Simulation summary

Mn-Fe-Co-Ni compound MnFeCo₃Ni₃ (No. 166), (0001) plane strained biaxially by +1.6% by DFT (PBEsol) -> lattice constant a 5.000 Å, lattice constant c 12.04 Å, density 8.856 g/cm³, mean distance to the nearest neighbour 2.473 Å, shortest distance from Fe to its first shell of neighbours 2.473 Å, longest distance from Fe to its first shell of neighbours 2.500 Å